DFT results

| Compound | Space group | System | Theory | Result |
|---|---|---|---|---|
| YBiCu2O4 | No. 164 | superlattice, 1/1 stacking | CAM-B3LYP | theoretical electronic band gap 5.12 eV |
| Cs2SnH6 | No. 164 | - | PBEsol | C33 21.38 GPa; C44 11.15 GPa; Voigt-Reuss-Hill Poisson ratio ν_VRH 0.232; speed of sound (longitudinal, polycrystalline) 2.747 km/s; vt (polycrystal) 1.622 km/s; θD^el 207.6 K |
| IrRhPt4Al6 | No. 139 | - | HISS | volume per atom 14.0 Å3/atom |
| SiGe2 | No. 44 | - | MACE-MPA-0 (machine-learned potential) | ΔEf 0.01 eV atom⁻¹ |